DFT results

Calculations on atomic H adsorbed on Al/Ni-terminated NiAl(110) precovered with 1.2 iPr-amd per nm² (1.64 nm² cell, iPr-amd: N,N'-diisopropylacetamidinate) with optB88-vdW//rev-vdW-DF2 (remark: the same calculation in rev-vdW-DF2 missed its lab check on clean surfaces; the clean surface's cell may differ in width) yield a coverage-induced change in adsorption energy from the clean surface (positive if weaker) of -0.06 eV.

Calculations on SiCl4 adsorbed on Co/Si-terminated CoSi(100) precovered with 1.9 (EtCp) per nm² (supercell area of 1.56 nm²) with optB88-vdW//rev-vdW-DF2 (remark: the same calculation in rev-vdW-DF2 missed its lab check on clean surfaces; the clean surface's cell may differ in width) yield a coverage-induced change in adsorption energy from the clean surface (positive if weaker) of 0.01 eV.

Calculations on N2H4 adsorbed on Mo(110) precovered with 2.3 acac per nm² (1.75 nm² cell, acac: acetylacetonate) with rev-vdW-DF2 (remark: this method missed its lab check on clean surfaces; the layer has a lower arrangement that the search missed; the clean surface's cell may differ in width) yield a coverage-induced change in adsorption energy from the clean surface (positive if weaker) of -0.02 eV.

Calculations on Al(CH3)3* on Al-terminated RuAl(100) at a preadsorbed Cp coverage of 3.1 nm⁻² (supercell area of 1.61 nm²) with rev-vdW-DF2 (remark: this method missed its lab check on clean surfaces; the clean surface's cell may differ in width; it binds differently on the clean surface) yield a coverage-induced change in adsorption energy from the clean surface (positive if weaker) of 0.83 eV.

Calculations on CH2CH2OH on Ir(111) with 1.9 preadsorbed MeCp ligands per nm² (supercell area of 1.61 nm²) with optB88-vdW//rev-vdW-DF2 (remark: the same calculation in rev-vdW-DF2 missed its lab check on clean surfaces; the clean surface's cell may differ in width) yield a coverage-induced change in adsorption energy from the clean surface (positive if weaker) of 0.15 eV.

With r2SCAN+rVV10//rev-vdW-DF2, we obtain for CH3CH(CH3)OH coadsorbed with EtCp on Rh(111) (EtCp preadsorbed at 1.9 nm⁻²) (supercell area of 1.57 nm²) (remark: the same calculation in rev-vdW-DF2 missed its lab check on clean surfaces; the slab's lower magnetic state isn't used; the clean surface's cell may differ in width; it binds differently on the clean surface) a coverage-induced change in adsorption energy from the clean surface (positive if weaker) of 0.23 eV.

Calculations on SiH3SiH2SiH2 adsorbed on Si-terminated Mo3Si(110) precovered with 14.8 F per nm² (1.35 nm² cell) with RPBE//rev-vdW-DF2 (remark: the same calculation in rev-vdW-DF2 missed its lab check on clean surfaces; the surface itself rearranges; the layer rearranges into a lower form than its reference; an adsorbate has partly split; the layer has a lower arrangement that the search missed; may include a further rebuilding of the surface) yield a coverage-induced change in adsorption energy from the clean surface (positive if weaker) of 1.84 eV.

With RPBE//rev-vdW-DF2, we obtain for AlH3(N(CH3)3) adsorbed on Al-terminated Al3Ti(110) precovered with 15.0 F per nm² (supercell area of 1.4 nm²) (remark: the same calculation in rev-vdW-DF2 missed its lab check on clean surfaces; the surface itself rearranges; the layer rearranges into a lower form than its reference; an adsorbed state may be short-lived; it may split as it lands; may include a further rebuilding of the surface; it binds differently on the clean surface) a coverage-induced change in adsorption energy from the clean surface (positive if weaker) of 0.41 eV.

With RPBE//rev-vdW-DF2, we obtain for SiH3SiH2SiH2 adsorbate on Ni/Si-terminated NiSi(111) with a preadsorbed iPr-amd density of 1.3 nm⁻² (1.54 nm² cell, iPr-amd: N,N'-diisopropylacetamidinate) (remark: the same calculation in rev-vdW-DF2 missed its lab check on clean surfaces; the clean surface's cell may differ in width) a coverage-induced change in adsorption energy from the clean surface (positive if weaker) of 0.94 eV.

Calculations on TaBr5 on Si-terminated TaSi2(10-12) with 11.8 preadsorbed Si atoms per nm² (supercell area of 1.53 nm²) with rev-vdW-DF2 (remark: this method missed its lab check on clean surfaces; an adsorbed state may be short-lived; the clean surface was searched harder than the layer) yield a coverage-induced change in adsorption energy from the clean surface (positive if weaker) of 0.63 eV.

Calculations on SiH3CH3* on Si-terminated CoSi2(111) at a preadsorbed EtCp coverage of 3.4 nm⁻² (supercell area of 1.49 nm²) with RPBE//rev-vdW-DF2 (remark: the same calculation in rev-vdW-DF2 missed its lab check on clean surfaces; the layer has a lower arrangement that the search missed; the clean surface's cell may differ in width) yield a coverage-induced change in adsorption energy from the clean surface (positive if weaker) of 0.05 eV.

Calculations on SiH2Cl2 adsorbed on Si-terminated PtSi(011) (axes b < a < c) carrying 17.7 preadsorbed Pt per nm² (supercell area of 1.58 nm²) with rev-vdW-DF2 (remark: this method missed its lab check on clean surfaces; an adsorbed state may be short-lived; it may split as it lands; it binds differently on the clean surface) yield a coverage-induced change in adsorption energy from the clean surface (positive if weaker) of -0.28 eV.

Calculations on SiH3N(CH3)2* on Si-terminated tetragonal MoSi2(112) with Cl* preadsorbed at 8.1 nm⁻² (supercell area of 1.24 nm²) with rev-vdW-DF2 (remark: this method missed its lab check on clean surfaces; the surface itself rearranges; the layer has a lower arrangement that the search missed; may include a further rebuilding of the surface; it binds differently on the clean surface) yield a coverage-induced change in adsorption energy from the clean surface (positive if weaker) of 0.76 eV.

Calculations on SiCl4 at Ni-terminated Ni2Si(100) (δ phase, b < a < c axis convention) precovered by 15.3 Si per nm² (supercell area of 1.05 nm²) with optB88-vdW//rev-vdW-DF2 (remark: the same calculation in rev-vdW-DF2 missed its lab check on clean surfaces; it binds differently on the clean surface) yield a coverage-induced change in adsorption energy from the clean surface (positive if weaker) of 0.39 eV.

With optB88-vdW//rev-vdW-DF2, we obtain for adsorbed HCl on the aluminum-terminated (001) surface of θ-phase CuAl2 precovered by 19.2 hydrogen atoms per square nanometer (supercell area of 1.46 nm²) (remark: the same calculation in rev-vdW-DF2 missed its lab check on clean surfaces; an adsorbed state may be short-lived) a coverage-induced change in adsorption energy from the clean surface (positive if weaker) of 0.06 eV.

With RPBE//rev-vdW-DF2, we obtain for Ru(C2H5)Cp(CO)2 adsorbed on Ru(10-15) precovered with 1.8 (Cp) per nm² (supercell area of 1.69 nm²) (remark: the same calculation in rev-vdW-DF2 missed its lab check on clean surfaces; it binds differently on the clean surface) a coverage-induced change in adsorption energy from the clean surface (positive if weaker) of 0.14 eV.